r2SCAN molecular dynamics run on (101) face of low-cristobalite SiO2 carrying 4.9 Cl atoms per nm², recoil ejection of SiCl from the surface, 39.05 eV center-of-mass recoil of SiCl along the outward normal, with its Si atom 1.88 Å below the highest atom and 3 Si-O bonds to the substrate, cell area 1.63 nm², T = 0 K, one trajectory finished: perpendicular kinetic energy E⊥ of SiCl at 4.97 fs = 36.03 eV, perpendicular kinetic energy E⊥ of SiCl at 10.02 fs = 30.31 eV, perpendicular kinetic energy E⊥ of SiCl at 15.19 fs = 25.47 eV, perpendicular kinetic energy E⊥ of SiCl at 21.38 fs = 22.59 eV, perpendicular kinetic energy E⊥ of SiCl at 27.75 fs = 21.03 eV, perpendicular kinetic energy E⊥ of SiCl at 33.41 fs = 19.74 eV